{"formula": "dissociative (e,2e) ionization of gas-phase La(NCO)3 to NCO⁺ and neutral La(NCO)2", "xc": "PBE0-D3(BJ)//ωB97X-D3(BJ)", "remark": "not checked against measurements", "0 K thermochemical limit for the reaction [eV]": 16.87}
{"formula": "gas-phase ion-pair formation e⁻ + Pt(MeCp)Me2(NH2) → Pt(MeCp)Me2⁺ + NH2⁻ + e⁻", "xc": "ωB97M-V//ωB97X-D3(BJ)", "remark": "not checked against measurements", "0 K thermochemical limit for the reaction [eV]": 8.15}
{"formula": "gas-phase ion-pair formation e⁻ + Zr(NHtBu)(OMe)3 → Zr(OMe)3⁻ + NHtBu⁺ (rearranged) + e⁻", "xc": "ωB97M-V//ωB97X-D3(BJ)", "remark": "not checked against measurements", "0 K thermochemical limit for the reaction [eV]": 8.67}
{"formula": "gas-phase dissociative ionization e⁻ + Ti(NHtBu)(OMe)3 → Ti(NHtBu)(OMe)2 + OCH3⁺ (rearranged) + 2 e⁻", "xc": "B2GP-PLYP-D3(BJ)//ωB97X-D3(BJ)", "remark": "not checked against measurements", "0 K thermochemical limit for the reaction [eV]": 11.41}
{"formula": "the gas-phase ion-pair formation e⁻ + Zr(NHMe)(NMe2)3 → Zr(NMe2)3⁺ + NHMe⁻ + e⁻", "xc": "ωB97M-V//ωB97X-D3(BJ)", "remark": "not checked against measurements", "0 K thermochemical limit for the reaction [eV]": 8.78}
{"formula": "the gas-phase dissociative electron attachment e⁻ + Mn(EtCp)(OH) → Mn(OH)⁻ + EtCp", "xc": "r2SCAN-D4//ωB97X-D3(BJ)", "remark": "not checked against measurements", "0 K thermochemical limit for the reaction [eV]": 2.26}
{"formula": "gas-phase dissociative electron attachment e⁻ + MnCp(CO)(NCMe) → Mn(CO)(NCMe)⁻ + Cp", "case": "NCMe: acetonitrile", "xc": "r2SCAN-D4//ωB97X-D3(BJ)", "remark": "not checked against measurements; a ground state's spin is unsure", "0 K thermochemical limit for the reaction [eV]": 2.09}
{"formula": "gas-phase dissociative ionization e⁻ + BCl2(iPr-amd) → BCl(iPr-amd) + Cl⁺ + 2 e⁻", "case": "iPr-amd: N,N'-diisopropylacetamidinato", "xc": "B2GP-PLYP-D3(BJ)//ωB97X-D3(BJ)", "remark": "not checked against measurements", "0 K thermochemical limit for the reaction [eV]": 17.34}